Simulation summary

r²SCAN gives NaBiMgS3 (P21/m) an average volume per atom of 21.6 Å3/atom. r²SCAN gives the 193Ir Mössbauer resonance in Ir₃Mg₆Zn (C2/m) a ⟨δ⟩ relative to Ir metal of 1.28 mm/s. r²SCAN shifted to the HSE06 gap predicts that La₂O₆PtSr (P2₁/c) has a refractive index n for 589 nm light polarised at 45° to the c axis of 2.15, a n(589 nm) at 11° from the a axis of 2.18 and a refractive index along the b axis at 589 nm of 2.20. r²SCAN+rVV10 gives Ce₂K₃PuTe₆ (C2/m) a nearest-neighbour bond length d(Pu–Te) of 3.16 Å, a nearest-neighbour bond length d(Ce–Te) of 3.20 Å and a nearest-neighbour bond length d(K–Te) of 3.50 Å. r²SCAN predicts that Zr4InC3 (P63/mmc) has a C11 of 345 GPa, a C12 of 82.7 GPa, a C13 of 76.4 GPa, a C33 of 283 GPa and a C44 of 102 GPa. r²SCAN gives AuInPd₂ (Pmma) a reflectivity at 450 nm of 52 %, a reflectivity at 550 nm of 58 %, a reflectivity at 633 nm of 57 % and a reflectivity at 650 nm of 58 %. r²SCAN+U+rVV10 predicts that Cl₆Co₂CuNa (C2/c) has an average volume per atom of 23.3 Å3/atom. r²SCAN gives CoNi₃Si₂ (Ibam) a ΔHf of -0.37 eV atom⁻¹. r²SCAN predicts that AlLaNi₂ (Pmma) has a reflectivity at 450 nm of 52 %, a reflectivity at 550 nm of 52 %, a reflectivity at 633 nm of 54 % and a reflectivity at 650 nm of 54 %. r²SCAN predicts that Ge₄Ho₃Pd₄ (Immm) has a reflectivity at 450 nm of 45 %, a reflectivity at 550 nm of 46 %, a reflectivity at 633 nm of 45 % and a reflectivity at 650 nm of 45 %. r²SCAN gives Li4Pa3ZrSe8 (R-3m) an average volume per atom of 22.8 Å3/atom. r²SCAN+rVV10 gives FrKNaSb (P3̄m1) a ΔHf of -0.55 eV atom⁻¹. r²SCAN gives In₂Pt₃Sr (P6/mmm) a C11 of 177 GPa, a C12 of 63.0 GPa, a C13 of 90.8 GPa, a C33 of 265 GPa and a C44 of 53.4 GPa. r²SCAN predicts that CuSeF (Pmn21) has a plasma frequency of 3.85 eV, a √⟨v_F²⟩ of 5.25 ×10⁵ m/s, a product of resistivity and mean free path of 18.6 ×10⁻¹⁶ Ω m², a lowest Drude plasma frequency of 1.38 eV, an ωp,max of 4.72 eV and a resistivity–mean free path product along the best axis of 13.0 ×10⁻¹⁶ Ω m². HSE06 predicts that FeMnO₇Sr₃ (I4mm) has a calculated lowest direct bandgap of 0.79 eV. r²SCAN+rVV10 predicts that CaLi₂Te₄Th (P2/m) has a mh at 4° to the (100) plane normal of 0.38 m_e, a hole band mass in a direction inclined at 4° to [001] of 1.8 m_e and a m*h,b of 2.0 m_e.